Crystal & Symmetry & Functional & Magnetic moment [Bohr magnetons per atom] \\
\hline
LaHfN$_{2}$F & I4/mcm, no. 140 & HSE & 0.00 \\